Simulation summary

Crystal & Space group & System & Functional & Remark & Result \\
\hline
alpha-aluminium oxide & R-3c, #167 & P dopant on an O site, μ_tot(q = +1) = 0 μB, μ_tot(q = 0) = 1 μB & r²SCAN & a lower electronic state was found; other motions may carry the capture; such barriers missed their lab check, and real ones can be far lower & E_b (Marcus), hole capture, q = 0 0.01 eV \\
the reaction SiClF2* → SiF2* + Cl* on Co/Si-terminated CoSi(100) & - & - & RPBE//rev-vdW-DF2 & not checked against measurements & ΔE of reaction with adsorbates at infinite separation 0.14 eV \\